First-principles data

A Ga atom (neighbours O at 1.81, 1.89, 1.95 and 2.17 Å; H at 1.58 Å; nearest metal Zn at 2.88 Å; 1.58 Å from the defect) at interstitial H (charge -1; as H on metal; nearest metals Ga at 1.6 Å, Ga at 2.2 Å, In at 2.2 Å, Ga at 2.8 Å and Zn at 3.0 Å) in InGaZnO4 (amorphous, quench rate = 270 K/ps) was studied in HSE06 ΔSCF on r²SCAN geometries (remark: not checked against measurements; a learned potential made the glass; usually not the lowest form at this charge; without the cell's charged background, about 0.2 eV higher per unit of positive charge), where its Ga 2p core-level binding energy shift relative to the Ga average in the defect-free film equals -0.36 eV.